Calculated properties

CoLi$_{5}$Mn$_{2}$O$_{8}$ [No. 5] was studied in PBE+U, where its lattice parameter along the a axis equals 10.12 angstrom, its lattice parameter b equals 5.724 angstrom, its cell length c equals 4.949 angstrom and its angle β between the conventional lattice vectors a and c equals 109.5 degrees.
CdHg2SeTe2 [P3m1] was studied in Stillinger-Weber (force field) (remark: without LO-TO splitting), where its top zone-centre optical mode equals 237 cm^-1.
O$_{4}$Pb$_{3}$Zn [No. 107] was studied in LDA (remark: doubtful), where its directionally averaged hole effective mass (harmonic mean) equals 1.127 m_0.
Within AM05, Mn4Hg3Pd [Im-3m] (remark: doubtful: the average over energy may be far from the value at the Fermi level itself, and can even change the other way) is found to have a N(E) within ~0.4 eV of E$_{F}$ of 0.658 states/eV per atom.